First-principles data

We ran r²SCAN on Al-for-Si substitution at the (211) twin boundary in C11b MoSi$_{2}$ (areal solute density 1/0.85 nm⁻²) (remark: not checked against measurements) and found that its E(solute at its most stable site on either fracture surface) − E(solute substituted in bulk MoSi$_{2}$) is 0.04 eV.